DFT results

gas-phase reaction Mg(iPr-amd)2 → Mg(iPr-amd) + iPr-amd, iPr-amd: N,N'-diisopropylacetamidinato by a collision-limit estimate on r²SCAN-D4//PBE0-D3(BJ) (remark: not checked against measurements) -> upper limit of log10 k∞ (k∞ in s⁻¹) at 200 °C -25.1, upper limit of log10 k∞ (k∞ in s⁻¹) at 300 °C -17.0, upper limit of log10 k∞ (k∞ in s⁻¹) at 400 °C -11.2